## GaCoHf [P-62m, no. 189], (10-10) slab, thickness t = 17.9 Å
PET-OMat-S (machine-learned potential) results
surface energy: 1.96 J/m2

## Ni2CoSi6 [P-3m1, no. 164], (11-20) slab, thickness t = 7.6 Å
WC results
density of states within about 0.2 eV of the Fermi level: 0.288 states/eV per atom